Al(CH3CH(CH2)CH3)F2 adsorbed on Al/Ni-terminated NiAl(110) | rev-vdW-DF2 | shortest bond from adsorbate Al to surface Ni 2.37 Å | shortest bond from adsorbate Al to surface Al 2.88 Å | shortest bond from adsorbate F to surface Al 1.91 Å | Al-C bond length within the adsorbate 1.96 Å | longest C-C bond length within the adsorbate 1.54 Å | longest Al-F bond length within the adsorbate 1.83 Å